Computed values

TaI5* + H* -> TaI4* + HI* step on the Al-terminated Al3Ta(110) slab
functional: rev-vdW-DF2
remark: this method puts whole depositions too far uphill
ΔEr (each adsorbed species calculated separately): 0.03 eV

intermediate in the aqueous cleavage of the Si-O bond of Si(CH3)3-OSiH3 (a cluster model of a low-k organosilicate) by H2O2 (keeping its O-O bond), 3 further explicit waters, etchant at 1 mol/L, associative path; at this point: adduct
functional: B3LYP-D4/C-PCM
r(Si–O_leaving): 1.872 angstrom

amorphous SiO2 slab with an areal density of 4.1 OH per nm², etch step (*O)2Si(OH)2 + HF(g) → (*O)2SiF(OH) + H2O(g) (HF replacing OH, with a neighbouring group of the surface as the proton's relay), Si site with initial Si–O bond lengths of 1.60, 1.63, 1.64 and 1.64 Å, cell area 1.45 nm²
functional: ωB97M-V//r2SCAN+rVV10
remark: not checked against measurements; one patch of a glass that a learned potential made; one site of one small amorphous model; the surface is metastable, as it has a lower form
pre-reaction adsorption energy, negative for a bound state: -0.70 eV
ΔE_rxn (separated reactants → separated products): -0.08 eV
reaction energy ΔE = E(separated products) − E(separated reactants), best site found: -0.29 eV
reaction energy before product desorption, relative to the separated reactants: -0.36 eV

gaseous FeCpH(CO)2, name: dicarbonyl(cyclopentadienyl)hydridoiron
functional: PBE0-D3(BJ)//ωB97X-D3(BJ)
remark: not checked against measurements; the double hybrid and the other functionals disagree
EA_adiab: 0.22 eV

gaseous NbS⁻, triplet, anion of: niobium monosulfide
functional: ωB97M-V//ωB97X-D3(BJ)
remark: a ground state's spin is unsure; spin-contaminated
relative electronic energy of the quintet state (triplet = 0): 0.31 eV

clean Ru(0001), surface Ru atom (bonded to 9 Ru, and to C of the adsorbate; 0.1 Å above the adsorbate-free surface's top heavy atom) beside the adsorbed product of the step Ni(CO)4 → Ni(CO)3* + CO*, areal coverage of 0.99 per square nanometer
functional: r2SCAN ΔSCF on r2SCAN+rVV10 geometries
remark: its lab check passed, but had no case like this; the product may have lower forms
Ru 3d5/2 XPS peak position on a Fermi-referenced binding-energy scale calibrated with one measured line: 279.92 eV
Ru 3d5/2 core-level shift with respect to the substrate line: -0.07 eV
initial-state contribution to the substrate-referenced ruthenium 3d5/2 binding-energy shift: -0.24 eV
core-hole screening contribution to the Ru 3d5/2 BE shift relative to the substrate signal: 0.17 eV

amorphous InGaZnO4 quenched at 270 K/ps, Ga atom (neighbours O at 1.83, 1.84 and 1.89 Å; H at 1.65 Å; nearest metal Ga at 3.06 Å; 1.65 Å from the defect) at an O vacancy holding two H (charge 0; as two H on metals; the missing O was bonded to 1 In, 1 Ga and 2 Zn; nearest metals Ga at 1.9 Å, Zn at 2.1 Å, Zn at 3.1 Å, In at 3.3 Å and In at 3.4 Å)
functional: HSE06 on r2SCAN geometries
remark: such values missed their lab check; a learned potential made the glass; includes a lasting rearrangement of the glass
⁷¹Ga quadrupole coupling constant (C_Q): 25.8 MHz
asymmetry parameter η of the electric field gradient tensor: 0.48

single gas-phase pair of neutral Ge and Hf atoms, lowest electronic state identified
functional: scalar-relativistic r2SCAN
E(HOMO) at a distance of 0.8 Å: -4.77 eV
E(HOMO) at a distance of 0.9 Å: -4.31 eV
E(HOMO) at a distance of 1 Å: -3.68 eV
E(HOMO) at a distance of 1.1 Å: -4.32 eV
E(HOMO) at a distance of 1.2 Å: -4.37 eV
E(HOMO) at a distance of 1.3 Å: -4.20 eV

the gas-phase reaction Al(CH3CH(CH3)O)(CH3)2 + Si(OOH)(OSiH3)3 → Al(OOSi(OSiH3)3)(CH3CH(CH3)O)(CH3) + CH4, second reactant: a molecular model of a hydroperoxide; surface modeled: silica
functional: transition-state theory with Eckart tunneling on r2SCAN-D4//ωB97X-D3(BJ)
remark: not checked against measurements; another of the model's groups binds in the highest saddle, which may lie too low; overstated, as the saddle lies below the reactants
log₁₀ of the second-order rate constant (cm³ molecule⁻¹ s⁻¹) in the infinite-pressure limit at 100 °C: -13.8
log₁₀ of the second-order rate constant (cm³ molecule⁻¹ s⁻¹) in the infinite-pressure limit at 200 °C: -15.0
log₁₀ of the second-order rate constant (cm³ molecule⁻¹ s⁻¹) in the infinite-pressure limit at 300 °C: -15.6
log₁₀ of the second-order rate constant (cm³ molecule⁻¹ s⁻¹) in the infinite-pressure limit at 400 °C: -16.1

process e⁻ + Ti(SiH3)Cl3 → TiCl3 + SiH3⁻ (dissociative attachment, gas phase)
functional: B2GP-PLYP-D3(BJ)//ωB97X-D3(BJ)
remark: not checked against measurements
thermochemical reaction threshold ΔE(0 K): 0.61 eV

fluorine-on-oxygen substitutional defect in amorphous indium-gallium-zinc oxide (In:Ga:Zn molar ratio of 1:3:2), on the oxygen site formerly bound to gallium at 1.79 Å, zinc at 1.94 and 2.10 Å and indium at 2.41 Å, Fermi energy at the conduction band edge, with respect to ½F2 and ½O2
functional: HSE06
remark: a learned potential made the glass; not checked against measurements; one site in one model
charged-state formation energy (q = +1): -0.59 eV

amorphous oxide with a metal composition of In:Ga:Zn = 4:2:3, O atom (bonded to 1 In and 2 Ga; 2.59 Å from the defect) at interstitial H (charge +1; as a hydroxyl; nearest metals Ga at 2.4 Å, In at 2.7 Å, Ga at 2.8 Å, In at 2.8 Å and In at 2.8 Å)
functional: HSE06 on r2SCAN geometries
remark: such values missed their lab check; a learned potential made the glass
C_Q (e²qQ/h) of ¹⁷O: 6.15 MHz